Computed values

a single Mo adatom on Cu(111) with Ga in a quarter of its top layer by transition-state theory on r²SCAN+rVV10 (remark: not checked against measurements; the added element's arrangement is assumed) → single-path hopping rate in the most favorable direction at 25 °C 1.6e+10 s⁻¹, single-path hopping rate in the most favorable direction at 100 °C 3.6e+10 s⁻¹